| Compound | Space group | Theory | Result |
|---|---|---|---|
| Ca3Ag2Zn2P4 | P-3m1 | PBEsol | elastic stiffness c33 97.11 GPa; elastic stiffness c44 35.75 GPa; ν (Hill average) 0.269; polycrystalline longitudinal sound velocity 5.205 km/s; aggregate shear-wave velocity V_S 2.926 km/s; Θ_D (elastic) 359.2 K |
| Sc2InYN4 | R3m | PBEsol | elastic stiffness c33 366.6 GPa; elastic stiffness c44 101.5 GPa; ν (Hill average) 0.245; polycrystalline longitudinal sound velocity 7.676 km/s; aggregate shear-wave velocity V_S 4.462 km/s; Θ_D (elastic) 639.0 K |
| Cu4BP | P4/mmm | PBEsol | elastic stiffness c33 225.2 GPa; elastic stiffness c44 70.77 GPa; Drude plasma energy ħω_p averaged over directions 7.668 eV; basal-plane Drude plasma energy ħω_p 7.805 eV; intraband plasma energy for polarisation parallel to the c axis 7.385 eV; direction-averaged resistivity scaling figure of merit (ρ_0λ) 6.919 10⁻¹⁶ Ω m² |
| Pt3Au2Cu | P-3m1 | PBEsol | elastic stiffness c33 304.6 GPa; elastic stiffness c44 33.43 GPa; ν (Hill average) 0.383; polycrystalline longitudinal sound velocity 4.004 km/s; aggregate shear-wave velocity V_S 1.744 km/s; Θ_D (elastic) 237.2 K |
| SrAlLaIn | P4mm | PBEsol | elastic stiffness c33 53.57 GPa; elastic stiffness c44 37.85 GPa; Drude plasma energy ħω_p averaged over directions 3.533 eV; basal-plane Drude plasma energy ħω_p 3.287 eV; intraband plasma energy for polarisation parallel to the c axis 3.979 eV; direction-averaged resistivity scaling figure of merit (ρ_0λ) 19.24 10⁻¹⁶ Ω m² |
| MgVGe | P4/nmm | PBEsol | elastic stiffness c33 202.3 GPa; elastic stiffness c44 55.04 GPa; ν (Hill average) 0.273; polycrystalline longitudinal sound velocity 5.761 km/s; aggregate shear-wave velocity V_S 3.221 km/s; Θ_D (elastic) 420.4 K |
| SnB2O3Cl2 | P31m | rVV10 | elastic stiffness c33 115.6 GPa; elastic stiffness c44 29.54 GPa; ν (Hill average) 0.294 |
| CoNi2Ga3 | P4/mmm | PBEsol | elastic stiffness c33 196.3 GPa; elastic stiffness c44 101.6 GPa; ν (Hill average) 0.372; polycrystalline longitudinal sound velocity 5.274 km/s; aggregate shear-wave velocity V_S 2.384 km/s; Θ_D (elastic) 352.3 K |
| BaSr2As2 | P-3m1 | PBEsol | elastic stiffness c33 26.45 GPa; elastic stiffness c44 26.67 GPa; ν (Hill average) 0.292; polycrystalline longitudinal sound velocity 3.376 km/s; aggregate shear-wave velocity V_S 1.830 km/s; Θ_D (elastic) 185.9 K |
| Cu3C | P6322 | SG4 | elastic stiffness c33 164.5 GPa; elastic stiffness c44 19.25 GPa; ν (Hill average) 0.436; polycrystalline longitudinal sound velocity 4.744 km/s; aggregate shear-wave velocity V_S 1.601 km/s; Θ_D (elastic) 245.8 K |
| Pd5Pt | P4/mmm | PBEsol | elastic stiffness c33 257.0 GPa; elastic stiffness c44 81.01 GPa; ν (Hill average) 0.381; polycrystalline longitudinal sound velocity 4.618 km/s; aggregate shear-wave velocity V_S 2.023 km/s; Θ_D (elastic) 278.2 K |
| Au2In | I4/mcm | PBEsol | elastic stiffness c33 117.1 GPa; elastic stiffness c44 25.66 GPa; Drude plasma energy ħω_p averaged over directions 6.606 eV; basal-plane Drude plasma energy ħω_p 5.998 eV; intraband plasma energy for polarisation parallel to the c axis 7.679 eV; direction-averaged resistivity scaling figure of merit (ρ_0λ) 12.69 10⁻¹⁶ Ω m² |
| Mg2Lu3In | P-3m1 | PBEsol | elastic stiffness c33 133.2 GPa; elastic stiffness c44 27.18 GPa; maximum zone-centre phonon frequency ω_max of the modelled cell 230.7 cm^-1; ν (Hill average) 0.270; polycrystalline longitudinal sound velocity 3.482 km/s; aggregate shear-wave velocity V_S 1.955 km/s |
| Hg2Zn2S3Se | R3m | PBEsol | elastic stiffness c33 115.7 GPa; elastic stiffness c44 19.06 GPa; ν (Hill average) 0.350; polycrystalline longitudinal sound velocity 3.816 km/s; aggregate shear-wave velocity V_S 1.835 km/s; Θ_D (elastic) 216.0 K |
| Ti3NbN4 | I4/mmm | PBEsol | elastic stiffness c33 679.8 GPa; elastic stiffness c44 150.3 GPa; ν (Hill average) 0.243; polycrystalline longitudinal sound velocity 9.477 km/s; aggregate shear-wave velocity V_S 5.519 km/s; Θ_D (elastic) 856.9 K |
| K4Se3S | P3m1 | PBE0 | elastic stiffness c33 19.59 GPa; elastic stiffness c44 9.37 GPa; ν (Hill average) 0.251; polycrystalline longitudinal sound velocity 3.252 km/s; aggregate shear-wave velocity V_S 1.875 km/s; Θ_D (elastic) 191.8 K |
| Mg3GaN3 | P4/mmm | PBEsol | elastic stiffness c33 250.9 GPa; elastic stiffness c44 34.11 GPa; ν (Hill average) 0.291; polycrystalline longitudinal sound velocity 6.825 km/s; aggregate shear-wave velocity V_S 3.702 km/s; Θ_D (elastic) 539.5 K |
| V4Al3 | I4/mmm | PBEsol | elastic stiffness c33 240.1 GPa; elastic stiffness c44 119.2 GPa; ν (Hill average) 0.237; polycrystalline longitudinal sound velocity 7.577 km/s; aggregate shear-wave velocity V_S 4.447 km/s; Θ_D (elastic) 608.6 K |
| CsRbGeCl4 | I4mm | LDA | elastic stiffness c33 53.12 GPa; elastic stiffness c44 5.47 GPa; maximum zone-centre phonon frequency ω_max of the modelled cell 214.0 cm^-1; ν (Hill average) 0.319; polycrystalline longitudinal sound velocity 3.464 km/s; aggregate shear-wave velocity V_S 1.786 km/s |
| AgMg2GaSe4 | I-42m | r²SCAN | elastic stiffness c33 62.89 GPa; elastic stiffness c44 24.58 GPa; ν (Hill average) 0.351; polycrystalline longitudinal sound velocity 4.172 km/s; aggregate shear-wave velocity V_S 1.997 km/s; Θ_D (elastic) 227.1 K |
| Cs5AgO2Te | P4/mmm | PBEsol | elastic stiffness c33 39.77 GPa; elastic stiffness c44 5.41 GPa; ν (Hill average) 0.328; polycrystalline longitudinal sound velocity 2.569 km/s; aggregate shear-wave velocity V_S 1.301 km/s; Θ_D (elastic) 129.6 K |
| CuNO3 | R-3c | PBEsol+U | elastic stiffness c33 70.54 GPa; elastic stiffness c44 12.90 GPa; ν (Hill average) 0.372; polycrystalline longitudinal sound velocity 4.617 km/s; aggregate shear-wave velocity V_S 2.087 km/s; Θ_D (elastic) 321.6 K |
| YAgSSe | R-3m | PBEsol | elastic stiffness c33 98.56 GPa; elastic stiffness c44 26.06 GPa; ν (Hill average) 0.376; polycrystalline longitudinal sound velocity 4.103 km/s; aggregate shear-wave velocity V_S 1.831 km/s; Θ_D (elastic) 218.4 K |
| Cs3PS3 | R3m | PBEsol | elastic stiffness c33 48.35 GPa; elastic stiffness c44 8.28 GPa; ν (Hill average) 0.282; polycrystalline longitudinal sound velocity 2.555 km/s; aggregate shear-wave velocity V_S 1.408 km/s; Θ_D (elastic) 146.2 K |